Within B2GP-PLYP-D3(BJ)//ωB97X-D3(BJ), electron-attachment-induced CO loss from gas-phase Cr(C<sub>2</sub>H<sub>4</sub>)(CO)<sub>4</sub> giving Cr(C<sub>2</sub>H<sub>4</sub>)(CO)<sub>3</sub>⁻ (remark: not checked against measurements; the double hybrid and the other functionals disagree; spin-contaminated) is found to have a thermodynamic threshold (T = 0 K) of 1.17 eV.
Within B2GP-PLYP-D3(BJ)//ωB97X-D3(BJ), the gas-phase dissociative ionization e⁻ + ScEt3 → ScEt2⁺ (rearranged) + C2H5 + 2 e⁻ (remark: not checked against measurements) is found to have a thermodynamic threshold (T = 0 K) of 8.18 eV.